## CoPt₄Ni₄(100) surface (space group I4/mmm), 11.9 Å slab
PBEsol results
workfunction: 5.02 eV